According to r2SCAN shifted to the HSE06 gap, Ra2PbCeO6 (radium lead cerium oxide) in R-3 has an ordinary index n<sub>o</sub> at 589 nm (E ⊥ c) of 2.21 and a RI at 589 nm (along c) of 2.20. According to r2SCAN+U shifted to the HSE06 gap, Li2GaMoF8 in Cmmm has a refractive index n<sub>a</sub> at 589 nm of 1.56, a refractive index along the b axis at 589 nm of 1.51 and a RI at 589 nm (along c) of 1.56. According to r2SCAN+rVV10 shifted to the HSE06 gap, triclinic C<sub>5</sub>H<sub>7</sub>I<sub>3</sub>N<sub>2</sub> in No. 2 has a RI at 589 nm (vibration direction 44° from b) of 1.90, a RI at 589 nm (vibration direction 12° from a) of 1.97 and a n at 589 nm along the indicatrix axis 10° from the crystallographic c axis of 3.70. At the r2SCAN+U shifted to the HSE06 gap level, monoclinic Tl<sub>3</sub>CeBr<sub>6</sub> in No. 14 shows a n at 589 nm along the indicatrix axis 10° from the crystallographic c axis of 1.86, a RI at 589 nm (vibration direction 21° from a) of 1.89 and a refractive index along the b axis at 589 nm of 1.91. At the r2SCAN shifted to the HSE06 gap with spin–orbit coupling level, rhombohedral RbNa<sub>2</sub>SbBr<sub>6</sub> in No. 146 shows an ordinary index n<sub>o</sub> at 589 nm (E ⊥ c) of 2.05 and a RI at 589 nm (along c) of 2.04. At the r2SCAN shifted to the HSE06 gap level, Ruddlesden-Popper Sr2SnO4 in I4/mmm shows an ordinary index n<sub>o</sub> at 589 nm (E ⊥ c) of 1.87 and a RI at 589 nm (along c) of 1.90. According to r2SCAN+rVV10 shifted to the HSE06 gap, trigonal ordered MgTe<sub>0.5</sub>S<sub>0.5</sub> in No. 156 has an ordinary index n<sub>o</sub> at 589 nm (E ⊥ c) of 2.25 and a RI at 589 nm (along c) of 2.30. At the r2SCAN+rVV10 shifted to the HSE06 gap level, triclinic C<sub>15</sub>H<sub>8</sub>Br<sub>2</sub>N<sub>2</sub> in No. 2 shows a RI at 589 nm (vibration direction 50° from a) of 1.76, a RI at 589 nm (vibration direction 35° from b) of 1.91 and a n at 589 nm along the indicatrix axis 26° from the crystallographic c axis of 2.11. At the r2SCAN shifted to the HSE06 gap level, orthorhombic RuSbP in No. 31 shows a refractive index n<sub>a</sub> at 589 nm of 4.58, a refractive index along the b axis at 589 nm of 4.91 and a RI at 589 nm (along c) of 4.54. At the r2SCAN+U shifted to the HSE06 gap level, triclinic MgCoSn<sub>2</sub>V<sub>3</sub>(PO<sub>4</sub>)<sub>6</sub> in No. 1 shows a refractive index approximately perpendicular to (001) at a wavelength of 589 nm of 1.67, a RI at 589 nm (vibration direction 14° from b) of 1.83 and a RI at 589 nm (vibration direction 41° from a) of 2.02. According to r2SCAN shifted to the HSE06 gap with spin–orbit coupling, monoclinic Rb<sub>3</sub>YSc<sub>2</sub>Te<sub>6</sub> in No. 12 has a refractive index n for 589 nm light polarised normal to (001) of 2.65, a refractive index along the b axis at 589 nm of 3.16 and a refractive index n<sub>a</sub> at 589 nm of 3.17. At the r2SCAN shifted to the HSE06 gap level, Sr2NdCu2GaO7 in Ima2, no. 46 shows a refractive index n<sub>a</sub> at 589 nm of 1.96, a refractive index along the b axis at 589 nm of 2.40 and a RI at 589 nm (along c) of 2.37.